crystal  space group  theory  spectral reflectance R(λ) at 450 nm [%]  spectral reflectance R(λ) at 550 nm [%]  spectral reflectance R(λ) at 633 nm [%]  spectral reflectance R(λ) at 650 nm [%]
MnFe<sub>2</sub>Sn<sub>3</sub>  Cmmm  r²SCAN  45  54  54  54